Calculated properties

Formula, Space group, System, Theory, Remark, Result
Po1 Y1, "Fm-3m, no. 225", -, r²SCAN, -, density of states N(E) averaged over approximately EF ± 0.4 eV 0.675 states/eV per atom
N4 Nb2 Ta1 V1, "P-6m2, no. 187", "Cr-for-vanadium substitution (Cr_{V}), 1 in 4", HSE06, doubtful: it includes the strain energy of another functional's geometry, substitutional energy 3.03 eV
Ag1 Cu6 Pt1, "P4/mmm, no. 123", "Li-for-Ag substitution (LiAg), 1 in 4", HSE06, -, density of states N(E) averaged over approximately EF ± 0.4 eV 0.188 states/eV per atom
MnAlB, C2/m, "(010) surface, 7.3 Å film", r²SCAN, -, net magnetic moment μ 0.52 μB per atom
YNi4ZnSn2, R-3m, "(11-20) surface, 6.3 Å film", LDA, -, WF 4.34 eV
Ag5 Al1, "P4/mmm, no. 123", "neutral Al-on-Ag antisite defect (AlAg) (site 3 of 3), 24-atom cell", HSE12s, -, density of states N(E) averaged over approximately EF ± 0.4 eV 0.223 states/eV per atom
Ge1 S2, "P21/c, no. 14", -, rVV10, -, effective mass of electrons 0.64 m0
Li3Ba2NbN4, C2/c, "(001) surface, 19.1 Å film", HSE06, -, conduction band minimum below the vacuum level 1.09 eV
Cd1 S2 Se3 Zn4, "R3m, no. 160", "(11-20) surface plane, 6.0 Å film", HSE06, -, theoretical minimum direct band gap 2.939 eV
Cu1 Zr8, "I4/mmm, no. 139", "(001) surface plane, 4.2 Å film", r²SCAN, -, avg. NN distance rNN 2.848 Å; separation of the film's two opposite outermost atomic planes 2.106 Å; shortest interatomic distance 2.748 Å
Al1 Au1 Lu1, "P31m, no. 157", "Y-for-Lu substitution (YLu), 1 in 9", PBEsol, -, substitutional energy -0.09 eV
Ti2TaSi6, C222, "neutral Si vacancy (10-fold site), 36-atom cell", r²SCAN, -, density of states N(E) averaged over approximately EF ± 0.4 eV 0.369 states/eV per atom
Si2 Ti1, "C2/c, no. 15", "Ta-for-Ti substitution (TaTi), 1 in 10", HSE06, doubtful: it includes the strain energy of another functional's geometry, substitutional energy 0.67 eV
Co2 Ni1 Pd1, "P-6m2, no. 187", "(11-20) surface plane, 5.1 Å film", PBEsol+DMFT, -, maximum dynamically screened moment of a d shell in the paramagnetic state 1.671 μ_B; largest instantaneous d-electron local moment 1.902 μ_B; quasiparticle mass enhancement 1/Z 4.392
Ga1 Mg1 S4 Y1, "Imma, no. 74", "neutral missing S atom (VS) (next to 1 Ga, 1 Mg and 2 Y), 28-atom cell", HSE06, -, theoretical largest gap near EF 1.006 eV; theoretical energy of the lowest unoccupied state relative to the highest occupied state 1.006 eV
Cu1 Fe1 Sb1, "R-3m, no. 166", -, PBEsol, -, a-axis length 4.049 Å; c-axis lattice parameter 19.73 Å